Computed values

DD-r²SCANH gives Y substituting for La in NaCaLaF6 (P3) (1 in 6) a calculated largest energy gap near the Fermi level of 12.82 eV and a calculated HOMO-LUMO gap of 12.82 eV.
r²SCAN+SOC predicts that neutral H at an interstitial site in tetragonal hafnium niobium nitride Hf4NbN4 (I4/m) (36-atom cell) has a density of electronic states g(E) within roughly 0.4 eV on either side of the Fermi level of 0.273 states/eV per atom.
r²SCAN predicts that a nanosheet of trigonal manganese palladium oxide MnPd2O6 (P-31m) (2 layers) has an ionization potential (IP) of 7.96 eV.
LDA gives In substituting for Ge (3-fold site) in ZrGe2N4 (R3m) (1 in 8) (remark: doubtful) a total spin moment m_s of the cell of 0.415 μ_B and a maximum site-projected spin moment of 0.017 μ_B.
r²SCAN gives triclinic Pb3Se2Br2 (P-1) a hole effective mass (harmonic mean over directions) of 0.386 m_0.
SOGGA predicts that monoclinic Mn-Fe-Ni compound MnFe2Ni3(100) surface (C2/m) (7.4 Å film) has a net magnetic moment μ of 1.86 μB per atom.
TASK gives beta-YF3-type gadolinium fluoride a maximum site-projected spin moment of 6.757 μ_B.
HISS gives rhombohedral ordered GaP0.2As0.6Sb0.2 (R3m) a conduction-band effective mass of 0.10 m_0.
MACE-MPA-0 (machine-learned potential) gives rhombohedral Co-Pt compound Co7Pt6 (R-3m) (remark: without LO-TO splitting) a top zone-centre optical mode of 270 cm⁻¹.
r²SCAN gives a Sn-on-Al substitution in orthorhombic Sr-Ni-Al compound SrNiAl2 (Cmcm) (1 in 16) a density of electronic states g(E) within roughly 0.4 eV on either side of the Fermi level of 0.477 states/eV per atom.
r²SCAN+SOC predicts that a neutral Au vacancy (9-fold site) in tetragonal barium gold silicide BaAu3Si (I4mm) (25-atom cell, from the pure elements) (remark: doubtful: it includes the strain energy of another functional's geometry) has an E_form of 0.67 eV.
r²SCAN gives a (100) film of TiSiSb (about 9 Å thick (on the ordered crystal's own axes)) a workfunction of 4.32 eV.
r²SCAN gives cubic ordered Ba0.5Ca0.5Au(110) surface (Fm-3m) (5.3 Å film) (remark: doubtful) a density of electronic states g(E) within roughly 0.2 eV on either side of the Fermi level of 0.756 states/eV per atom.
BEEF-vdW predicts that Ge substituting for Mn in MnAl (Pm-3m) (1 in 16) has a density of electronic states g(E) within roughly 0.4 eV on either side of the Fermi level of 0.975 states/eV per atom, a spin polarization near the Fermi level of -66.20 %, a total spin moment m_s of the cell of 26.84 μ_B and a maximum site-projected spin moment of 2.378 μ_B.
r²SCAN predicts that Pd4Ge4SeS3 (P1) has a ΔE_mix vs. Pca21 PdGeS and Pca21 PdGeSe of 6.963 meV atom⁻¹.
HSE06 predicts that an Au-on-Ag substitution in tetragonal strontium silver oxide SrAgO2 (P4/mmm) (1 in 8) (remark: doubtful: the cells may differ in a second way, such as a distortion that only some of them made, so their differences needn't come from the stated change) has a density of electronic states g(E) within roughly 0.4 eV on either side of the Fermi level of 0.050 states/eV per atom.